First-principles data

Mn2Fe2PtNi3 (space group C2/m, no. 12) was studied in PBEsol, where its density of states within about 0.4 eV of the Fermi level equals 0.996 states/eV per atom and its largest spin moment on one atom equals 3.008 μB.

Within LDA, MgFePd6 (space group P4/mmm, no. 123) is found to have a net moment of 0.49 μB/atom.